Simulation summary

r²SCAN+rVV10 gives C2H7BF4N4O in P21/c a NN H–N separation of 1.01 angstrom, a NN C–O separation of 1.24 angstrom, a NN C–N separation of 1.32 angstrom and a NN B–F separation of 1.38 angstrom.

r²SCAN+rVV10 predicts that Tl₂Na₃I₅ in R3̄m, No. 166 has a NN Na–I separation of 3.21 angstrom and a NN Tl–I separation of 3.47 angstrom.

r²SCAN predicts that Ho₅S₇ in C2/m, No. 12 has a NN Ho–S separation of 2.66 angstrom.

r²SCAN gives IrIn₂Na₂O₆ in C2/m, No. 12 a NN Ir–O separation of 2.02 angstrom, a NN In–O separation of 2.17 angstrom and a NN Na–O separation of 2.38 angstrom.